Simulation summary

r²SCAN gives SrLaPd2In4 (space group Amm2, orthorhombic) an average interband ε₂ between 800 and 2500 nm of 33.

r²SCAN gives Sc3Zr2Al (space group Cmmm, orthorhombic) an interband part of Im ε(ω) at a photon energy of 3 eV of 12 and an interband part of Im ε(ω) at a photon energy of 5 eV of 6.3.

r²SCAN predicts that EuYF5 (space group C2/c) has a mean Bader charge on europium atoms of 1.73 e, a mean Bader charge on yttrium atoms of 2.39 e and a mean Bader charge on fluorine atoms of -0.82 e.

r2SCAN+rVV10 gives Ni5SbTe2 (space group I4/mmm, tetragonal) a 3d-projected electron count per Ni site in the occupied bands of 8.9, an occupied Ni 3d band center relative to the Fermi level of -2.12 eV, a 5s-projected electron count per Sb site in the occupied bands of 1.6, an occupied Sb 5s band center relative to the Fermi level of -11.26 eV, a 5p-projected electron count per Sb site in the occupied bands of 3.6 and an occupied Sb 5p band center relative to the Fermi level of -5.48 eV.

r²SCAN gives Sr2LaF8 (space group Immm, orthorhombic) an n-type DOS effective mass of 9.0 mₑ, a 300 K effective density of conduction-band states N_C of 6.8e+20 cm⁻³, a valence-band hole effective mass of 8.0 mₑ, a m_h* (DOS) of 6.4 mₑ, an effective density of states in the valence band at 300 K of 4.1e+20 cm⁻³ and a separation of the two highest valence bands in the VBM spin channel of 0.00 eV.

r²SCAN predicts that Zr2NbFe5B2 (space group P4/mbm, tetragonal) has an interband part of Im ε(ω) at a photon energy of 3 eV of 23 and an interband part of Im ε(ω) at a photon energy of 5 eV of 13.

r²SCAN predicts that BaYZn2Ge2 (space group P6_3/mmc, hexagonal) has a L* of 73, a CIELAB red-green coordinate a* of 3, a CIELAB yellow-blue coordinate b* of 9 and a chroma in the CIE L*a*b* colour space of 9.

r2SCAN+rVV10 gives CaAgBi2 (space group P4/nmm, tetragonal) an unscreened plasma frequency of 4.64 eV, an rms Fermi velocity ⟨v_F²⟩^(1/2) of 7.04 ×10⁵ m/s, a ρ_0 × λ of 17.3 ×10⁻¹⁶ Ω m², a lowest plasma frequency ω_p of 3.75 eV, a maximum Drude plasma frequency of 5.03 eV and a resistivity × MFP along the best axis of 15.7 ×10⁻¹⁶ Ω m².

r²SCAN gives iridium diphosphide (space group P2_1/c, monoclinic) an avg. Bader vol. (Ir) of 16.5 Å3 and an avg. Bader vol. (P) of 14.7 Å3.

r²SCAN gives ZrRh4Sn3 (space group I4/mmm, tetragonal) a mass density of 10.5 g/cm³.

r²SCAN gives Ba2Mg16Al (space group R3m, rhombohedral) a distance between the nearest magnesium and aluminum atoms of 2.92 Å, a minimum Mg–Mg interatomic distance of 3.01 Å, a distance between the nearest barium and aluminum atoms of 3.63 Å and a distance between the nearest barium and magnesium atoms of 3.76 Å.

r²SCAN predicts that Mg2Zr3Ag2 (space group Cmmm) has a magnesium electric field gradient (V_zz) of -0.48 ×10²¹ V/m², an EFG asymmetry (Mg) of 0.43, a Mg quadrupolar coupling constant C_Q (absolute value) of 2.29 MHz, a Mg NQR frequency ν_NQR (highest line) of 0.664 MHz, a silver electric field gradient (V_zz) of 1.41 ×10²¹ V/m² and an EFG asymmetry (Ag) of 0.23.

r²SCAN predicts that NiAuIn4 (space group P4/mmm, tetragonal) has a ρλ product along the least favorable axis of 12.6 ×10⁻¹⁶ Ω m².

r2SCAN+rVV10 gives KNiUSe3 (space group Cmcm, orthorhombic) a distance between the nearest nickel and selenium atoms of 2.40 Å, a distance between the nearest uranium and selenium atoms of 2.80 Å and a distance between the nearest potassium and selenium atoms of 3.28 Å.

r2SCAN+rVV10 predicts that P4O9 (space group R-3c) has a distance between the nearest phosphorus and oxygen atoms of 1.44 Å.

r²SCAN predicts that Ni8In2As (space group P4/mmm, tetragonal) has an interband part of Im ε(ω) at a photon energy of 0.5 eV of 64, an interband part of Im ε(ω) at a photon energy of 0.75 eV of 83, an interband part of Im ε(ω) at a photon energy of 1 eV of 70, an interband part of Im ε(ω) at a photon energy of 1.25 eV of 48, an interband part of Im ε(ω) at a photon energy of 1.5 eV of 31 and an interband part of Im ε(ω) at a photon energy of 2 eV of 16.